DFT results

We ran r2SCAN+rVV10 on BiBa3I3 (Pm-3m) and found that its average net Bader charge per Ba atom is 1.40 e, its average net Bader charge per Bi atom is -1.82 e and its average net Bader charge per I atom is -0.80 e.